DFT results

Calculations on O-deficient Y-doped monoclinic Hf0.5Zr0.5O2 (P21/c), 6.25% of cations replaced by Y, 1.56% of O sites vacant to balance the dopant and 1.56% more vacant and uncompensated (fully relaxed, single Hf15Zr15Y2O62 SQS) with HSE06 on r2SCAN+rVV10 geometries (remark: not checked against measurements) yield a highest filled level relative to the polar Pca21 phase's (aligned at the anions) of 0.31 eV and a lowest empty level relative to the polar Pca21 phase's (aligned at the anions) of 0.02 eV.